First-principles data

BaCaLiMgZn2 [Pm] by SCAN (remark: doubtful: it includes the strain energy of another functional's geometry) => mixing enthalpy with respect to Amm2 BaCaMg2Zn2 and Amm2 BaCaLi2Zn2 -2.151 meV per atom